According to HSE06 ΔSCF on r2SCAN+rVV10 geometries, a surface Y atom (bonded to 5 O, and to O of the adsorbate; 1.0 Å below the adsorbate-free surface's top heavy atom; one of 3 alike) beside reacted acetic acid (split into C2H3O2 (on Y) and H (on O)) on uncovered (111) face of Y2O3 in its bixbyite form (coverage 0.52 per nm²) (remark: its lab check passed, but had no case like this; its calibration, in a metal, may not carry over; other products may be lower; less sure for a transition metal in a compound) has an Y 3d5/2 core ionization energy (relative to the vacuum level of the surface with no adsorbate, calibrated using one experimental peak) of 161.15 eV.

At the DFT (r2SCAN) level, an In atom (bonded to 5 O; to 6 O without the defect; 2.95 Å from the defect) at an O vacancy holding one H (charge +1; as H on metal; the missing O was bonded to 1 In, 1 Ga and 1 Zn; nearest metals Ga at 1.7 Å, Zn at 1.9 Å, In at 2.9 Å, Zn at 3.5 Å and Ga at 3.5 Å) in amorphous oxide with a metal composition of In:Ga:Zn = 1:2:1 (remark: not checked against measurements; a learned potential made the glass; includes a lasting rearrangement of the glass; without the cell's charged background, about 0.2 eV higher per unit of positive charge; with the core hole its sign may differ) shows an initial-state ΔBE(In 1s) vs. the In mean in the defect-free film of 0.02 eV and an In 1s binding energy shift without final-state effects, relative to the same atom in the absence of the defect of 0.08 eV.